Simulation summary

optB88-vdW//rev-vdW-DF2 gives (CH3)3CNH2* → CH3C(CH2)(CH3)NH2* + H*, Ru(0001), 1.9 chd nm⁻² precoverage (1.59 nm² cell, chd: 1,3-cyclohexadiene) (remark: the same calculation in rev-vdW-DF2 missed its lab check on clean surfaces' barriers; any barrier to entering the layer is left out) an ETS relative to the gas-phase reactant of -0.48 eV.